Task: estimate the r2SCAN ΔSCF on r2SCAN+rVV10 geometries result for an Al atom (in C2H6Al; bonded to 2 C, and to 2 O of the surface) of the adsorbed product of the step O-H* + AlMe3 → O-AlMe2* + CH4 on amorphous Al₂O₃ bearing 7.2 OH groups per square nanometer (coverage = 0.90/nm2) (remark: its lab check passed, but had no case like this; one small patch, and a learned potential made the glass; the surface is metastable, as it has a lower form; its calibration, in a metal, may not carry over; the product may have lower forms).
Answer: BE(Al 2p3/2) relative to E_vac of the surface prior to adsorption (single-line experimental calibration) 78.61 eV